Simulation summary

C19H17NaO19Zn3 (space group P1) | r²SCAN+rVV10 | volume: 10 Å³ per atom
ZrTa<sub>2</sub>Ir<sub>2</sub>Ga<sub>2</sub> (space group R-3m) | DFT (r2SCAN) | interband ε2 (3 eV): 16 | interband ε2 (5 eV): 10
LaAu<sub>4</sub>InAl<sub>2</sub> (space group R-3m) | DFT (r2SCAN) | formation energy: -0.6 eV per atom
ordered Cd<sub>0.25</sub>Zn<sub>0.75</sub>O (space group Pmn2<sub>1</sub>) | r²SCAN shifted to the HSE06 gap | refractive index at 589 nm (along a): 2.37 | refractive index at 589 nm (along b): 2.37 | refractive index at 589 nm (along c): 2.41
BaZnSn<sub>2</sub>S<sub>6</sub> (space group C2/c) | hybrid DFT (HSE06) | calculated least direct gap: 2.29 eV | calculated band gap with spin-orbit coupling: 2.29 eV | calculated least direct gap with spin-orbit coupling: 2.29 eV
BaCu6As2 (space group P4/mmm) | DFT (r2SCAN) | interband ε2 (3 eV): 8.5 | interband ε2 (5 eV): 6.6
Cd2NaKBr6 (space group R3, no. 146) | r²SCAN+rVV10 | nearest neighbours (Cd–Br): 2.74 Å | nearest neighbours (Na–Br): 2.99 Å | nearest neighbours (K–Br): 3.13 Å
KSbBr2F4 (space group P42/m) | r²SCAN shifted to the HSE06 gap | onset of direct absorption at 1 per μm: 4.72 eV | calculated onset above band gap: 0.59 eV | onset of direct absorption at 10 per μm: 5.69 eV | direct absorption at 589 nm: 0.00 per μm | efficiency of an ideal solar cell 0.5 μm thick by direct absorption: 0.0 %
C14 LaOs<sub>2</sub> | DFT (r2SCAN) | field gradient Vzz (La): -5.40 ×10²¹ V/m² | field gradient's asymmetry (La): 0.00 | quadrupole coupling size (La): 26.9 MHz | highest NQR line (La): 5.77 MHz
Sr2SbO2Se2 (space group C2/m) | DFT (r2SCAN) | calculated band gap: 0.0 eV
Ce<sub>3</sub>Au<sub>3</sub>Bi<sub>4</sub> (space group I-43d) | r²SCAN+rVV10 | distance to the next valence band of its spin: 0.00 eV
Nb<sub>3</sub>V<sub>2</sub>W<sub>3</sub> (space group Immm) | DFT (r2SCAN) | elastic constant (C11): 376 GPa | elastic constant (C12): 148 GPa | elastic constant (C13): 156 GPa | elastic constant (C22): 345 GPa | elastic constant (C23): 180 GPa | elastic constant (C33): 338 GPa
Rb<sub>3</sub>Ce(PO<sub>4</sub>)<sub>2</sub> (space group P-3m1) | r²SCAN+U shifted to the HSE06 gap | onset of direct absorption at 1 per μm: 5.94 eV | calculated onset above band gap: 1.37 eV | onset of direct absorption at 10 per μm: 7.83 eV | direct absorption at 589 nm: 0.00 per μm | efficiency of an ideal solar cell 0.5 μm thick by direct absorption: 0.0 %
Ca(SeH)I (space group P6<sub>3</sub>mc) | r²SCAN + SOC | valence spin splitting: 0.00 meV | conduction spin splitting: 0.00 meV
Mn<sub>4</sub>Ni<sub>15</sub>Si (space group P4/mmm) | DFT (r2SCAN) | states at the Fermi level: 0.46 per eV per atom
Sr3CoSb2O9 (space group C2/m) | r²SCAN+U | volume: 13 Å³ per atom